formula	symmetry	case	method	remark	result
K₂Ni₁₂As₇	P6̄, hexagonal	r2SCAN-relaxed structure	HSE06 + Boltzmann transport with a constant mean free path	the same calculation in r2SCAN missed its lab check; the mean Hall coefficient's sign depends on the scattering that is assumed; so anisotropic that a polycrystal's value can lie far from the mean	ordinary low-field Hall coefficient R_H for B ∥ a at 295 K (negative for electrons) -3.09 ×10⁻¹⁰ m³/C; low-field ordinary R_H (295 K, H ∥ c) 6.53 ×10⁻¹⁰ m³/C; ordinary ⟨R_H⟩ (295 K, B → 0, orientation average) 0.118 ×10⁻¹⁰ m³/C
amorphous In-Ga-O with In:Ga = 1:5	-	In atom (neighbours O at 2.06, 2.11, 2.14, 2.14, 2.41 and 2.52 Å; nearest metal Ga at 2.92 Å; 3.45 Å from the defect) at interstitial H (charge 0; as H on metal; nearest metals Ga at 2.2 Å, Ga at 2.9 Å, In at 3.1 Å, Ga at 3.3 Å and Ga at 3.3 Å)	HSE06 on r2SCAN geometries	a learned potential made the glass; the structure isn't a minimum in HSE06; this method's Ga and In couplings were 30 to 70% too small in two measured radicals; the isotropic part lacks core polarization; this form is never the stable one in HSE06	¹¹⁵In isotropic hyperfine coupling constant -8.4 MHz; ¹¹⁵In HFCC (smallest-magnitude principal component) -7.9 MHz; middle eigenvalue of the In-115 hyperfine matrix (ordered by magnitude) -8.4 MHz; largest-magnitude principal value of the ¹¹⁵In hyperfine tensor -9.0 MHz
diamond cubic Si	Fd-3m	interstitial Pt, charge +1, spin 1/2, about C2h symmetry, nucleus: Pt with 6 Si at 2.38 to 2.43 Å, part of the defect, 2.38 Å from the atom with the most spin	HSE06	probably depends on the cell's size	N↑ − N↓ in the atom's Voronoi cell 0.078 electrons; integrated s spin density inside the atomic PAW sphere -0.001 electrons; atomic p spin population ρ_p (PAW sphere) -0.001 electrons; integrated d spin density inside the atomic PAW sphere 0.087 electrons
the gas-phase dissociative ionization e⁻ + SeCl(NH2) → SeCl⁺ + NH2 + 2 e⁻	-	-	B2GP-PLYP-D3(BJ)//ωB97X-D3(BJ)	not checked against measurements	thermochemical threshold at 0 K 11.82 eV
gadolinium-doped ZrO₂, monoclinic P21/c polymorph, 12.5% cation-site substitution, 3.12% of O sites vacant as compensation	-	in-plane lattice fixed to the polar phase's (001) plane at 0% biaxial strain, most stable orientation of this phase, one Zr₂₈Gd₄O₆₂ special quasirandom structure	r2SCAN+rVV10	-	crystal density 6.075 g/cm3; effective phonon frequency of the polar modes 336 cm^-1
Ge-I	-	Sn_Ge, zero net charge	HSE06	-	shortest Sn–Ge distance around Sn (×4) 2.58 angstrom; Sn–Ge bond-stretching stiffness for each of the 4 Ge atoms closest to Sn 7.7 eV/Å²
reaction (EtCp)* → cyclo[C(CHCH3)CHCHCHCH]* + H* on Al/Ir-terminated IrAl(110)	-	-	r2SCAN+rVV10//rev-vdW-DF2	not checked against measurements	Δ_rE for separately adsorbed species -0.58 eV
isolated N⁰–Hf⁰ atom pair	-	lowest state identified, spin-unrestricted SCF	scalar-relativistic ωB97M-V	unlike r2SCAN's	net unpaired electron count at an internuclear distance of 0.45 Å 1; net unpaired electron count at an internuclear distance of 0.8 Å 1
rhombohedral InGaZnO₄ (R3m) with Sb substituting for 11.1% of the Zn (1.4×10²¹ dopants per cm³)	-	non-SOC calculation, crystal with distinct Ga and Zn layers, ordered array of charge-neutral dopants, undoped lattice constants from r2SCAN	r²SCAN	the same calculation in HSE06 missed its lab check	calculated energy gap change due to doping, between the band edges of host character 0.737 eV
a-In-Zn-O (In:Zn = 2:1) containing an O_i defect	-	at a site where it rests at charge 0 as a peroxide ion, with O bonded to In at 2.21 Å, In at 2.27 Å, In at 2.27 Å, and O bonded to In at 2.09 Å, In at 2.36 Å, In at 2.64 Å	HSE06 (relaxed in HSE06)	a learned potential made the glass; not checked against measurements, and a related check on crystals missed; the RPA puts such levels lower in energy; one site in one model	E_c − ε(0/-2) 0.78 eV
Sn substituting for Cu at the (101)[010] symmetric tilt grain boundary in θ-CuAl2	-	4.34 solute atoms per nm²	r²SCAN	a lower structure of the clean boundary exists; the solute changed the boundary's structure	nearest-neighbour Sn–Cu spacing (minimum) 2.65 angstrom; nearest-neighbour Sn–Al spacing (minimum) 2.75 angstrom; net atomic charge of the Sn solute from Bader analysis -0.71 e; Δδ_n (normal expansion, relative to clean GB) 0.90 angstrom
gas-phase reaction SiH3(GeH3) → SiH2 + GeH4	-	-	r2SCAN-D4//ωB97M-V	the same calculation in ωB97M-V missed its lab check; the saddle lies below the separated products	one-step enthalpy of the transition state relative to the reactants at 298 K 193.1 kJ mol⁻¹
polar orthorhombic (Pca21) Hf0.5Zr0.5O2 with Al on 6.25% of the cation sites, compensating vacancies on 1.56% of the O sites and uncompensated vacancies on 1.56% of the O sites	-	stress-free, one quasi-random Hf15Zr15Al2O62 cell, uniform polarization reversal with the polar and spacer layers swapping roles	LDA	the same calculation in r2SCAN+rVV10 missed its lab check; real films switch at far lower fields	E_c (intrinsic, max. path slope, forward) 9.7 MV/cm; intrinsic coercive field from the maximum slope of the switching path, backward 4.5 MV/cm
(110) Rh₂Si surface	Pnma, orthorhombic	outer planes as cut: Rh/Rh/Rh/Rh at depths of 0.0/0.4/0.6/1.0 Å, axes: 5.5 × 3.9 × 7.4 Å	RPBE//rev-vdW-DF2	not checked against measurements	electron work function 4.34 eV
unpassivated clean GaAs(110) surface	-	reaction AsH3(g) → AsH2* + H* (dissociative adsorption; AsH2 goes to the Ga atom and H to the As atom) at two bonded surface atoms (bare Ga and bare As), 1.35 nm² surface cell	transition-state theory on r2SCAN+rVV10	this method missed its lab check on barriers	base-10 logarithm of the per-site rate (s⁻¹, per free site) of barrier crossing from the gas at 1 Torr and 400 °C -1.6; base-10 logarithm of the per-site rate (s⁻¹, per free site) of barrier crossing from the gas at 1 Torr and 550 °C -0.7; base-10 logarithm of the per-site rate (s⁻¹, per free site) of barrier crossing from the gas at 1 Torr and 700 °C -0.2; log₁₀ of the first-order rate constant for reaction from the adsorbed state, in s⁻¹, at 400 °C 4.2; log₁₀ of the first-order rate constant for reaction from the adsorbed state, in s⁻¹, at 550 °C 5.7; log₁₀ of the first-order rate constant for reaction from the adsorbed state, in s⁻¹, at 700 °C 6.7
a-In-Ga-Zn-O (In:Ga:Zn = 2:1:3) containing an O_i defect	-	at a site where it rests at charge 0 as a peroxide ion, with O bonded to Zn at 1.95 Å, Zn at 1.97 Å, Zn at 2.43 Å, and O bonded to Zn at 1.95 Å, In at 2.22 Å, Fermi level at the conduction band minimum, against ½O2	HSE06 (relaxed in HSE06)	a learned potential made the glass; not checked against measurements, and a related check on crystals missed; one site in one model; a lower form of another sort isn't counted	defect formation energy, q = -1 0.83 eV
gaseous Cu(NH2)	-	name: amidocopper	ωB97X-D3(BJ)	-	Cu Hirshfeld charge 0.35 e; amido ligand charge (Hirshfeld) -0.35 e
rutile SnO₂	-	C_O, charge state +4, off-site C (interstitial–vacancy-like), free-carrier scattering neglected, directionally averaged	r2SCAN + T-matrix and Boltzmann transport	this method missed its lab check on dopants that give free carriers; the defect's scattering is probably a little low	number density of defects degrading the 300 K lattice thermal conductivity by 10% 4.1e+18 per cm³; number density of defects degrading the 300 K lattice thermal conductivity by 50% 5.6e+19 per cm³
bare Cu(111)	-	C atom (in C5CrO5; bonded to O and Cr) of reacted Cr(CO)6 (split into C5CrO5 (on Cu) and CO (on Cu)), coverage 1.14 per nm²	r2SCAN on r2SCAN+rVV10 geometries	other products may be lower; a charge-transfer final state, so the main line may lie higher	Bader charge on C in the core-hole state, including the charge of the hole 0.28 e; ΔN_Bader of the adsorbate (core-hole state minus ground state, overestimates charge transfer) 0.82
Rh(111) (clean surface)	-	N atom (in N2; bonded to N, and to Rh of the surface) of reacted N2O (split into N2 (on Rh) and O (on Rh)), at a coverage of 1.01/nm²	r2SCAN ΔSCF on r2SCAN+rVV10 geometries	not checked against measurements; other products may be lower	shift in the nitrogen 1s binding energy with respect to nitrogen bonded to nitrogen in gaseous N₂O, once the adsorbate-free surface's work function is added -2.87 eV; initial-state part of the N 1s XPS chemical shift relative to nitrogen bonded to one neighboring nitrogen in N₂O vapor (work function of the surface before adsorption added) 1.31 eV; final-state part of ΔBE(N 1s) vs. N bonded to N in N₂O(g) (work function Φ of the adsorbate-free surface added) -4.18 eV
aqueous conversion of [Zn(C4H4O5)(H2O)5] (octahedral, singlet, ligand bound by 1 carboxyl O, protonated at alcohol O) to [Zn(C4H4O5)(H2O)3] (octahedral, singlet, ligand bound by 1 alcohol OH and 2 carboxyl O, protonated at coordinated alcohol O)	-	balanced by liquid water; ligand, in any protonation state: L-malate	ωB97M-V/SMD//B3LYP-D4 with no outer waters	not checked against measurements	standard Gibbs energy change at 25 °C -10.6 kJ mol⁻¹
pseudomorphic copper on iron (100)	-	2 ML coverage	r2SCAN+rVV10	-	electron work function 4.18 eV; minimum interatomic distance between the first monolayer and substrate Fe 2.49 angstrom; net Bader charge per atom of the first layer -0.19 e; magnitude of the Hirshfeld spin moment per top-layer atom 0.03 Bohr magnetons; top-layer ε_d relative to E_F -2.43 eV
isolated Ag⁰–Pt⁰ atom pair	-	zero of energy at infinitely separated atoms, lowest electronic state obtained	scalar-relativistic MP2	not checked against measurements; lacks spin-orbit coupling, which matters here	potential energy of interaction with the atoms 1.8 Å apart 5.567 eV; potential energy of interaction with the atoms 2 Å apart 0.479 eV; potential energy of interaction with the atoms 2.2 Å apart -1.576 eV; potential energy of interaction with the atoms 2.4 Å apart -2.274 eV
gas-phase ion-pair formation e⁻ + RuCp(allyl) → Ru(allyl)⁺ + Cp⁻ + e⁻	-	-	PBE0-D3(BJ)//ωB97X-D3(BJ)	not checked against measurements	thermochemical threshold at 0 K 9.04 eV
V_O defect in amorphous In-Ga-Zn oxide, In/Ga/Zn = 4/2/3	-	mean over samples, Fermi level at the conduction band minimum, against ½O₂	r²SCAN	a learned potential made the glass; not checked against measurements	E_f + E_m (lowest formation energy, long-range migration barrier), q = +2 3.10 eV
Si-N bond-breaking step in wet etching of hydrogen-rich nitride or polysilazane by aqueous HF₂⁻ (cluster model SiH(NH₂)₂-NHSiH₃)	-	3 added explicit waters, c(etchant) = 1 mol/L, along the associative path	ωB97M-V/SMD//B3LYP-D4	this method missed its lab check	Gibbs free energy of association of the separated reactants into the reactant complex at 25 °C 23.9 kJ mol⁻¹; Gibbs energy of activation Δ‡G for TS1 measured from the isolated reactants (formation of the Si-F bond, 25 °C) 35.1 kJ mol⁻¹; relative Gibbs energy of intermediate 1 (adduct, 25 °C, separated reactants = 0) -38.3 kJ mol⁻¹; relative free energy of TS2 at 25 °C (Si-F bond formation, separated reactants taken as zero) 27.3 kJ mol⁻¹; Gibbs free energy of the second intermediate (adduct) relative to the separated reactants at 25 °C 0.7 kJ mol⁻¹; G_rel of the 3rd TS (H transfer, T = 25 °C, zero at separated reactants) 21.2 kJ mol⁻¹
gas-phase reaction TaCl4(NEt2) → TaCl3(NEt2) + Cl	-	-	CCSD(T)//PBE0-D3(BJ)	-	bond dissociation enthalpy, ΔH_298 362.9 kJ mol⁻¹
isolated Na⁰–Ar⁰ atom pair	-	lowest state identified, spin-unrestricted SCF	scalar-relativistic r2SCAN	-	net unpaired electron count at an internuclear distance of 3 Å 1; net unpaired electron count at an internuclear distance of 3.25 Å 1
N substituting for O, with H added, near the a-HfO₂/a-In₃GaZn₂O₈ interface	-	6.4 Å into the a-In₃GaZn₂O₈ from interface 1	HSE06	one site in one model; the passivant doesn't stay bonded at the defect	M_tot (spin) for charge state +3 1 Bohr magnetons; largest atomic Hirshfeld spin population, on N, charge state +3 0.58 Bohr magnetons
amorphous HfO2 on amorphous SiO2	-	Hf atom (bonded to 5 O at 1.94 to 2.19 Å and 1 F at 2.33 Å; bonded to the added F; 1.4 Å into the amorphous HfO2 from the interface) at an O vacancy with added F (charge +1; 0.1 Å into the amorphous HfO2 from the interface) in a stack	r2SCAN ΔSCF on HSE06 geometries	atoms' shifts narrowly missed their lab check; one small model of the interface; the frozen core made Hf's shifts 21% too large in test molecules	defect-induced shift in the Hf 4f binding energy of the same atom 0.51 eV
Σ31 (651)[-111] symmetric tilt grain boundary in fcc Ir	-	-	r²SCAN	-	min. Ir-Ir interatomic distance, d_min 2.47 angstrom
vacancy-compensated Sm-doped ZrO₂ in the antipolar Pbca structure, 12.5% Sm on cation sites, 3.12% V_O on O sites	-	fully relaxed Zr₂₈Sm₄O₆₂ supercell, one special quasi-random structure	LDA	not checked against measurements	pseudocubic short-axis length 5.070 angstrom; middle pseudocubic lattice parameter 5.111 angstrom; longest edge of the pseudocubic cell 5.187 angstrom